gas-phase reaction Ru(EtCp)2 + H2O → Ru(EtCp)(OH) + EtCpH; PBE0-D3(BJ) (remark: not checked against measurements); ΔH_298K for the reaction: 269.7 kJ mol⁻¹; reaction entropy at 298 K and 1 bar: 68 J/(mol K)